r2SCAN+rVV10 predicts that a surface Ag atom (bonded to 9 Ag, and to Ti of the adsorbate; 0.1 Å below the adsorbate-free surface's top heavy atom) beside the adsorbed product of the step TiCl4 → TiCl3* + Cl* on pristine Ag(111) (surface concentration Γ = 0.87 nm⁻²) (remark: the product may have lower forms) has a minimum bond distance r_min(Ag–Ag) of 2.83 Å, a longest Ag–Ag bond length of 2.92 Å and an Ag(surface)-Ti(adsorbate) bond distance of 2.70 Å.